When Pb2BiNbO6 (space group #12) (on the lattice of Ba2BiNbO6) is calculated with HSE06, the mean nearest-neighbour (NN) spacing is 2.149 Å and the average distance from the Pb site to its 5 nearest neighbors is 2.605 Å.

When HgHfF6 (space group #148) is calculated with PBEsol, the mean nearest-neighbour (NN) spacing is 2.036 Å and the average distance from the Hf site to its 6 nearest neighbors is 2.000 Å.

We ran PBEsol on GaAlP2 (space group #156) (on the lattice of GaAlAs2) and found that its mean nearest-neighbour (NN) spacing is 2.452 Å and its average distance from the P site to its 4 nearest neighbors is 2.456 Å.

When Pd3Sn (space group Pmmn) (on the lattice of Ag3Sn) is calculated with PBEsol, the mean nearest-neighbour (NN) spacing is 2.883 Å and the average distance from the Pd site to its 12 nearest neighbors is 2.953 Å.

We ran r2SCAN on ZrNbMoCu (space group #216) (on the lattice of ZrNbMoIr) and found that its mean nearest-neighbour (NN) spacing is 2.809 Å and its average distance from the Cu site to its 8 nearest neighbors is 2.809 Å.

We ran r2SCAN on Mg2SiO4 (space group #227) (+3% uniaxial strain along [111], other dimensions held) and found that its mean nearest-neighbour (NN) spacing is 1.790 Å, its minimum first-shell distance around Si is 1.674 Å and its longest Si bond length in the first coordination shell is 1.680 Å.

We ran r2SCAN on BaPdCdGa (space group #160) (+2% uniaxial strain along [0001], other dimensions held) and found that its mean nearest-neighbour (NN) spacing is 2.891 Å, its minimum first-shell distance around Cd is 2.827 Å and its longest Cd bond length in the first coordination shell is 2.835 Å.

We ran r2SCAN+D3(BJ) on Sn3S2Se4 (space group #8) (+1.5% biaxial strain in the (001) plane, other dimensions held) and found that its mean nearest-neighbour (NN) spacing is 2.647 Å, its minimum first-shell distance around S is 2.584 Å and its longest S bond length in the first coordination shell is 2.628 Å.

When Hf2SnSb3 (space group #115) (+2.25% biaxial strain in the (100) plane, other dimensions held) is calculated with r2SCAN, the mean nearest-neighbour (NN) spacing is 3.016 Å, the minimum first-shell distance around Sn is 2.903 Å and the longest Sn bond length in the first coordination shell is 3.135 Å.

When RbLi2AsBr6 (space group #148) (on the lattice of RbLi2SbBr6) is calculated with r2SCAN, the mean nearest-neighbour (NN) spacing is 2.779 Å and the average distance from the As site to its 6 nearest neighbors is 2.678 Å.

We ran r2SCAN on Mo2Pb3Sb (space group #42) (on the lattice of Mo2Sn3Sb) and found that its mean nearest-neighbour (NN) spacing is 2.840 Å and its average distance from the Pb site to its 15 nearest neighbors is 3.287 Å.

We ran r2SCAN on LaScNiCu (space group Amm2) (on the lattice of LaYNiCu) and found that its mean nearest-neighbour (NN) spacing is 2.681 Å and its average distance from the Sc site to its 7 nearest neighbors is 2.940 Å.

When BeZnCd4Se6 (space group #8) (on the lattice of BeZnCd4S6) is calculated with r2SCAN, the mean nearest-neighbour (NN) spacing is 2.321 Å and the avg. 1NN shell distance (Se site) is 2.406 Å.

When LaV2Si2C (space group P4/mmm) (on the lattice of LaMo2Si2C) is calculated with r2SCAN, the mean nearest-neighbour (NN) spacing is 2.360 Å and the average distance from the V site to its 2 nearest neighbors is 2.118 Å.

When Ag2POF5 (space group Imm2) (on the lattice of Ag2AsOF5) is calculated with r2SCAN, the mean nearest-neighbour (NN) spacing is 1.765 Å and the average distance from the P site to its 6 nearest neighbors is 1.652 Å.

We ran r2SCAN on Ga2AsBi (space group #122) (on the lattice of Al2AsBi) and found that its mean nearest-neighbour (NN) spacing is 2.546 Å and its average distance from the Ga site to its 4 nearest neighbors is 2.607 Å.

When diamond (C) (+3% biaxial strain in the (110) plane, other dimensions held) is calculated with r2SCAN, the mean nearest-neighbour (NN) spacing is 1.557 Å, the minimum first-shell distance around C is 1.557 Å and the longest C bond length in the first coordination shell is 1.588 Å.

When PbSe2 (space group Pa-3) (on the lattice of PbS2) is calculated with PBEsol, the mean nearest-neighbour (NN) spacing is 2.539 Å and the avg. 1NN shell distance (Se site) is 2.352 Å.

We ran r2SCAN on HgGaS2 (space group #140) (on the lattice of InGaS2) and found that its mean nearest-neighbour (NN) spacing is 2.456 Å and its average distance from the Hg site to its 6 nearest neighbors is 2.970 Å.

When La3Zn2Ga (space group #123) (+1.5% biaxial strain in the (100) plane, other dimensions held) is calculated with r2SCAN, the mean nearest-neighbour (NN) spacing is 3.273 Å, the minimum first-shell distance around La is 3.258 Å and the longest La bond length in the first coordination shell is 3.329 Å.

We ran r2SCAN on Hf2MnRh (space group #123) (+1.6% uniaxial strain along [110], other dimensions held) and found that its mean nearest-neighbour (NN) spacing is 2.744 Å, its minimum first-shell distance around Mn is 2.723 Å and its longest Mn bond length in the first coordination shell is 2.753 Å.

When ZrNbW2Ge2 (space group #99) (on the lattice of ZrNbV2Ge2) is calculated with r2SCAN, the mean nearest-neighbour (NN) spacing is 2.624 Å and the average distance from the W site to its 8 nearest neighbors is 2.633 Å.

We ran r2SCAN on KInSi (space group P-6m2) (on the lattice of KGaSi) and found that its mean nearest-neighbour (NN) spacing is 2.805 Å.

When LaScInN3 (space group #10) (on the lattice of YScInN3) is calculated with HSE06, the mean nearest-neighbour (NN) spacing is 2.285 Å and the average distance from the La site to its 6 nearest neighbors is 2.394 Å.